Simulation summary

crystal & space group & functional & remark & result \\
\hline
MgCd2Cu2O5 & Cm & DFT-PBEsol & not the ground state & density 6.081 g/cm³; mean distance to the nearest neighbour 1.998 Å; lattice constant a 11.72 Å; lattice constant b 3.529 Å; lattice constant c 8.270 Å; β of the conventional cell 133.3 ° \\
SbGaS2Se & Cmc21 & r²SCAN+D3(BJ) & - & density 4.411 g/cm³; mean distance to the nearest neighbour 2.371 Å; lattice constant a 3.893 Å; lattice constant b 21.24 Å; lattice constant c 6.094 Å; mean distance from the Sb site to its 6 nearest neighbours 2.806 Å \\